RPBE predicts that Hf1 O8 Ti2 Zr1 in #6 (uniaxial [001] strain of -1%) has a calculated direct gap E$_g$,dir of 3.454 eV.